Calculated properties

crystal; theory; remark; harmonic ΔG_ads at 200 °C, 10 Pa [eV]; harmonic ΔG_ads at 300 °C, 10 Pa [eV]; harmonic ΔG_ads at 400 °C, 10 Pa [eV]
NbBr5 adsorbed on the (10-12) facet of NbSi2 with Si as the terminating layer; RPBE//rev-vdW-DF2; "the same calculation in rev-vdW-DF2 missed its lab check on binding energies; some starts fell apart, so it may be short-lived"; 0.36; 0.65; 0.93